| compound | case | functional | site spin magnetisation (Voronoi-cell integration) [electrons] |
|---|---|---|---|
| 4H-SiC | Ru_i center, 4H polytype, charge +1, spin 1/2, about Cs symmetry, nucleus: Si with 4 C at 1.84 to 1.88 Å, 4.01 Å from the atom with the most spin | DD-PBE0 on HSE06 geometries | 0.029 |